Cu3GeTe4 (No. 121)
functional: GGA-PBEsol
N(E) within ~0.4 eV of E_F: 0.409 states/eV per atom

ZnCd3Ta2N6 (No. 12)
functional: r²SCAN
hole conductivity effective mass (directional harmonic mean): 0.566 m_e
ω_max(Γ) of the simulation cell: 689.7 cm^-1

Sc3CAs (100) (No. 63), 3.5 Å thick
functional: r2SCAN+SOC
remark: doubtful: it includes the strain energy of another functional's geometry
surface energy σ: 1.4 J/m2

Ru2IrSi3 (101) (No. 123), 8.4 Å thick
functional: mBEEF
electron work function: 4.7 eV